Calculated properties

transition-state theory on rev-vdW-DF2//r2SCAN+rVV10 gives the reaction Hf(NMe2)4 → C8H23HfN4* + H* (by C-H scission; Hf(NMe2)4 = tetrakis(dimethylamido)hafnium) at a full inhibitor layer of butanethiol (bound by BuSH → C4H9S* + ½ H2; 5.9 per nm²), less one molecule per cell, on bare Mo(110) (1.54 nm² cell, gas at 10 Pa) (remark: not checked against measurements; a higher saddle may lie on the way; a product has no bond to the surface, and might desorb; an unconfirmed saddle; with estimated vibrations) a log10 of the net rate per site in s⁻¹, ignoring competing reactions (150 °C) of -31.3, a log10 of the net rate per site in s⁻¹, ignoring competing reactions (250 °C) of -26.5 and a log10 of the net rate per site in s⁻¹, ignoring competing reactions (350 °C) of -23.2. transition-state theory on r2SCAN+rVV10 gives the reaction [C5H14NSi]* + HfCp(OMe)3 → OMe* + [C5H14NSi]Hf(C5H5)(OMe)2* (HfCp(OMe)3 = (cyclopentadienyl)trimethoxohafnium) at a full inhibitor layer of (dimethylamino)trimethylsilane (bound by SiMe3(NMe2) → SiC5H14N* + ½ H2; 1.9 per nm²) on clean Ru(0001) surface (1.57 nm² cell, gas at 10 Pa) (remark: not checked against measurements; an unconfirmed saddle; the product can fall back, so it assumes a further step that takes 1 s; with estimated vibrations) a log10 of the net rate per site in s⁻¹, ignoring competing reactions (150 °C) of -26.2, a log10 of the net rate per site in s⁻¹, ignoring competing reactions (250 °C) of -25.0 and a log10 of the net rate per site in s⁻¹, ignoring competing reactions (350 °C) of -24.1. transition-state theory on HSE06-D3(BJ)//r2SCAN+rVV10 predicts that the reaction MoOF4 → MoOF3* + F* at a full inhibitor layer of acetic acid (bound by AcOH + OH* → C2H3O2* + H2O; 3.4 per nm²), less one molecule per cell, on OH-terminated amorphous SiO2 (4.1 OH nm⁻²) (1.45 nm² cell, gas at 10 Pa) (remark: not checked against measurements; one patch of a glass that a learned potential made; the product can fall back, so it assumes a further step that takes 1 s; the slab has a lower form; with estimated vibrations) has a log10 of the net rate per site in s⁻¹, ignoring competing reactions (250 °C) of -15.3, a log10 of the net rate per site in s⁻¹, ignoring competing reactions (400 °C) of -15.0 and a log10 of the net rate per site in s⁻¹, ignoring competing reactions (550 °C) of -14.8. transition-state theory on rev-vdW-DF2//r2SCAN+rVV10 gives the reaction HfCl4 → HfCl3* + Cl* at a full inhibitor layer of ethanethiol (bound by EtSH → C2H5S* + ½ H2; 6.1 per nm²) on bare W(110) (1.48 nm² cell, gas at 10 Pa) (remark: not checked against measurements; a product has no bond to the surface, and might desorb; an unconfirmed saddle; other bonds change too; the inhibitors move aside, over an unknown barrier; the product can fall back, so it assumes a further step that takes 1 s; with estimated vibrations) a log10 of the net rate per site in s⁻¹, ignoring competing reactions (150 °C) of -4.6, a log10 of the net rate per site in s⁻¹, ignoring competing reactions (250 °C) of -6.4 and a log10 of the net rate per site in s⁻¹, ignoring competing reactions (350 °C) of -7.6. transition-state theory on r2SCAN+rVV10 gives the reaction [C5H7O2]* + HfCl4 → Cl* + [C5H7O2]HfCl3* at a full inhibitor layer of acetylacetone (enol) (bound by Hacac + OH* → C5H7O2* + H2O; 2.0 per nm²) on OH-terminated amorphous TiO2 (4.1 OH nm⁻²) (1.46 nm² cell, gas at 10 Pa) (remark: not checked against measurements; a higher saddle may lie on the way; one patch of a glass that a learned potential made; the product can fall back, so it assumes a further step that takes 1 s; with estimated vibrations) a log10 of the net rate per site in s⁻¹, ignoring competing reactions (150 °C) of -10.2, a log10 of the net rate per site in s⁻¹, ignoring competing reactions (250 °C) of -8.3 and a log10 of the net rate per site in s⁻¹, ignoring competing reactions (350 °C) of -7.0. transition-state theory on rev-vdW-DF2//r2SCAN+rVV10 gives the reaction RuCpEt(CO)2 → Ru(C5H5)Et(CO)* + CO (RuCpEt(CO)2 = dicarbonyl(cyclopentadienyl)(ethyl)ruthenium) at a full inhibitor layer of acetic acid (bound by AcOH + NH2* → C2H3O2* + NH3; 4.3 per nm²), less one molecule per cell, on amorphous Si3N4 with 4.3 NH2 and 4.3 NH per nm² (1.16 nm² cell, gas at 10 Pa) (remark: not checked against measurements; an unconfirmed saddle; its edge-sharing tetrahedra may be unusually reactive; one patch of a glass that a learned potential made; the separated products may be too high; the slab has a lower form; with estimated vibrations) a log10 of the net rate per site in s⁻¹, ignoring competing reactions (150 °C) of -21.5, a log10 of the net rate per site in s⁻¹, ignoring competing reactions (250 °C) of -17.5 and a log10 of the net rate per site in s⁻¹, ignoring competing reactions (350 °C) of -14.8. transition-state theory on rev-vdW-DF2//r2SCAN+rVV10 predicts that the reaction C3H7Cl2Si* + H2 → C3H8Cl2Si + H* at a full inhibitor layer of trichloro(propyl)silane (bound by Si(nPr)Cl3 + H* → SiC3H7Cl2* + HCl; 2.7 per nm²) on OH-terminated amorphous Al2O3 (7.2 OH nm⁻²) (1.11 nm² cell, gas at 10 Pa) (remark: r2SCAN+rVV10 missed its lab check on layers' densities and losses; a higher saddle may lie on the way; one patch of a glass that a learned potential made; other bonds change too; the loss may only thin the layer; the slab has a lower form) has a log10 of the net rate per site in s⁻¹, ignoring competing reactions (150 °C) of -21.7, a log10 of the net rate per site in s⁻¹, ignoring competing reactions (250 °C) of -17.1, a log10 of the net rate per site in s⁻¹, ignoring competing reactions (350 °C) of -14.0 and a log10 of the net rate per site in s⁻¹, ignoring competing reactions (450 °C) of -11.7. transition-state theory on r2SCAN+rVV10 gives the reaction O-H* + HfCl4 → O-HfCl3* + HCl at a full inhibitor layer of methanesulfonic acid (bound by MeSO3H + OH* → CH3SO3* + H2O; 4.2 per nm²), less one molecule per cell, on OH-terminated amorphous HfO2 (6.7 OH nm⁻²) (1.19 nm² cell, gas at 10 Pa) (remark: not checked against measurements; one patch of a glass that a learned potential made; the reference layer relaxed to a lower form; with estimated vibrations) a log10 of the net rate per site in s⁻¹, ignoring competing reactions (150 °C) of 3.7, a log10 of the net rate per site in s⁻¹, ignoring competing reactions (250 °C) of 3.7 and a log10 of the net rate per site in s⁻¹, ignoring competing reactions (350 °C) of 3.2. transition-state theory on rev-vdW-DF2//r2SCAN+rVV10 gives the reaction RuO4 → RuO3* + O* at a full inhibitor layer of thiophene (bound by thiophene → C4H3S* + ½ H2; 3.9 per nm²), less one molecule per cell, on bare TiN(100) (1.78 nm² cell, gas at 10 Pa) (remark: not checked against measurements; an unconfirmed saddle; its electronic state is in doubt; other bonds change too; with estimated vibrations) a log10 of the net rate per site in s⁻¹, ignoring competing reactions (150 °C) of 4.3, a log10 of the net rate per site in s⁻¹, ignoring competing reactions (250 °C) of 4.3 and a log10 of the net rate per site in s⁻¹, ignoring competing reactions (350 °C) of 4.2. transition-state theory on r2SCAN+rVV10 predicts that the reaction HfCp(NMe2)3 → Hf(C5H5)(NMe2)2* + NMe2* (HfCp(NMe2)3 = (cyclopentadienyl)tris(dimethylamido)hafnium) at a full inhibitor layer of diethyl sulfide (bound by Et2S → C4H9S* + ½ H2; 2.7 per nm²) on bare Cu(111) (1.48 nm² cell, gas at 10 Pa) (remark: not checked against measurements; the inhibitors move aside, over an unknown barrier; the product can fall back, so it assumes a further step that takes 1 s; with estimated vibrations) has a log10 of the net rate per site in s⁻¹, ignoring competing reactions (150 °C) of -34.7, a log10 of the net rate per site in s⁻¹, ignoring competing reactions (250 °C) of -31.3 and a log10 of the net rate per site in s⁻¹, ignoring competing reactions (350 °C) of -29.1. transition-state theory on HSE06-D3(BJ)//r2SCAN+rVV10 gives the reaction Si-H* + Hf(NEtMe)4 → Si-NEtMe* + HfH(NEtMe)3 (Hf(NEtMe)4 = tetrakis(ethylmethylamido)hafnium) on silicon (100) surface, 2×1 dimer reconstruction, with one hydrogen atom on each dimer atom (1.18 nm² cell, gas at 10 Pa) (remark: r2SCAN+rVV10 missed its lab check on sticking probabilities; a higher saddle may lie on the way; an unconfirmed saddle; crowded by its periodic images; from a constrained structure, not a true saddle; with estimated vibrations) a log10 of the net rate per site in s⁻¹, ignoring competing reactions (150 °C) of -6.4, a log10 of the net rate per site in s⁻¹, ignoring competing reactions (250 °C) of -6.1, a log10 of the net rate per site in s⁻¹, ignoring competing reactions (350 °C) of -5.9 and a log10 of the net rate per site in s⁻¹, ignoring competing reactions (450 °C) of -5.7. transition-state theory on rev-vdW-DF2//r2SCAN+rVV10 predicts that the reaction MoO2(acac)2 → MoO2(acac)* + acac* (MoO2(acac)2 = bis(acetylacetonato)dioxomolybdenum) on a-WO3 with 4.1 OH/nm² (W native oxide model) (1.46 nm² cell, gas at 10 Pa) (remark: this method missed its lab check on sticking probabilities; from a constrained structure, not a true saddle; one patch of a glass that a learned potential made; with estimated vibrations) has a log10 of the net rate per site in s⁻¹, ignoring competing reactions (150 °C) of -10.5, a log10 of the net rate per site in s⁻¹, ignoring competing reactions (250 °C) of -9.4, a log10 of the net rate per site in s⁻¹, ignoring competing reactions (350 °C) of -8.6 and a log10 of the net rate per site in s⁻¹, ignoring competing reactions (450 °C) of -8.0.